DFT results

Q: What does GGA-PBEsol give for anatase-type TiO₂ with Ti-site co-doping by 1 La and 1 Ta per 8 formula units (minimum-energy configuration among those examined, symmetry P1, at zero applied stress, ideal anatase axes ordered a ≤ b) (remark: the same calculation in PBEsol on the r2SCAN+rVV10 structure missed its lab check)?
A: The ion-clamped dielectric constant in the a direction is 6.03, the optical dielectric constant along the b axis is 5.87 and the clamped-ion dielectric constant in the c direction is 5.46.